We ran HSE06@PBE on monoclinic AlTaO$_4$ (C2/m, no. 12) and found that its theoretical minimum direct band gap is 6.346 eV.